DFT results

* BaSrZr2O6 (P4/mmm), (001) in-plane biaxial strain of +0.75%: rigid-ion Morse (force field) V/N 14.8 A^3/atom
* KYHf2O6 (Amm2), constrained to the KLaHf2O6 lattice: DFT-HSE06 calculated E_g (direct) 6.117 eV
* WMo3N2 (Imm2), under biaxial strain of +3% in the (001) plane, other dimensions fixed: DFT-PBE DOS near E_F (about ±0.2 eV) 0.612 states/eV per atom, E(ε) − E(0) 47.42 meV per atom, half-trace of the in-plane stress tensor (compression negative) 18.95 GPa
* LaIr3Si2 (P6/mmm): DFT-PBEsol enthalpy of formation -0.95 eV per atom